DFT results

Within DFT-r2SCAN, ordered In₀.₂Ga₀.₄Al₀.₄ (P4/mbm) is found to have a reflectance (λ = 450 nm) of 92 %, a reflectance (λ = 550 nm) of 92 %, a reflectance (λ = 633 nm) of 92 % and a reflectance (λ = 650 nm) of 92 %.